First-principles data

Calculations on a free-standing (101) film of 6 cation layers cut from tetragonal (P42/nmc) HfO2 (indexed on a 3.6 × 3.6 × 5.2 Å cell, bare, doped with 1 Ba for Hf and 1 O vacancy per 45 Å² cell, dopants in the middle layers) with r²SCAN+rVV10 (remark: not checked against measurements; includes the doped film's leaving its phase) yield a solution energy (taking up rock-salt BaO and giving off monoclinic HfO2) of 0.181 eV per Ba and a magnitude of the change on doping in the vacuum-level step of 0.12 eV.